GGA-PBE predicts that the (001) surface of orthorhombic NaO$_{3}$Ta in Pnma, no. 62 (thickness t = 5.5 Å) has an electron affinity χ of 2.56 eV.
GGA-PBE predicts that a Si-on-Ga substitution in CsCl-type GaIr (1 out of 16) (remark: doubtful: it includes the strain energy of another functional's geometry) has a substitutional energy of 0.20 eV.
DFT-LDA gives tetragonal AuPt in P4/mmm, no. 123 a mean atomic volume of 15.7 Å3/atom.
PET-MAD-S 1.6 (machine-learned potential) gives the (100) surface of Si2CGe in Pmn21 (8.2 Å film) a surface energy per unit area of 0.69 J/m².
GGA-PBE predicts that tetragonal ordered AlSb$_{0.5}$As$_{0.5}$ in P$\bar{4}$m2, no. 115 has a mean atomic volume of 26.8 Å3/atom.
DFT-LDA predicts that the (001) surface of B20 MnSi in P2$_{1}$3, no. 198 (thickness t = 4.5 Å) has an electronic density of states near the Fermi level (within about 0.2 eV) of 0.638 states/eV per atom, a spin polarization near E$_{F}$ of -20.79 % and a maximum local spin moment of 3.206 μ_B.
optB88-vdW predicts that a sheet of Bi2SeTe2 in R3m (1 layer) (remark: doubtful) has an electron affinity χ of 4.98 eV.
GGA-PBEsol predicts that a neutral Si interstitial in cubic C$_{3}$Si$_{5}$ in P$\bar{4}$3m, no. 215 (C-rich limit, 32-atom supercell) has an E$_{f}$ of 2.43 eV.
DFT-LDA predicts that the (100) surface of tetragonal CaCo$_{2}$P$_{2}$ in I4/mmm, no. 139 (thickness t = 7.6 Å) has an electronic density of states near the Fermi level (within about 0.2 eV) of 0.537 states/eV per atom and a maximum local spin moment of 0.000 μ_B.
GGA-PBEsol predicts that a Cd-on-In substitution (next to 2 N) in tetragonal In$_{4}$NSb$_{3}$ in P$\bar{4}$m2, no. 115 (25% Cd doping) has an electronic density of states near the Fermi level (within about 0.4 eV) of 0.228 states/eV per atom.
PET-MAD-S 1.6 (machine-learned potential) gives tetragonal C$_{2}$Hf$_{3}$N in I4/mmm, no. 139 a bulk modulus B of 223 GPa.
PET-MAD-S 1.6 (machine-learned potential) gives hexagonal PTi in P6$_{3}$/mmc, no. 194 an enthalpy of formation of -1.32 eV atom⁻¹. In experiments on it, the formation enthalpy is -283 kJ/mol, or -1.47 eV/atom (hexagonal, 298 K).